Computed values

Within r2SCAN+rVV10, PH3 adsorbed on amorphous SiO2 with 4.1 OH per nm² (coverage 0.69 per nm², intact) (remark: one small patch, and a learned potential made the glass; the surface is metastable, as it has a lower form) is found to have a shortest nonbonded P···H distance between adsorbate P and surface H of 2.31 Å and a largest Δr(P–H) upon adsorption of -0.009 Å.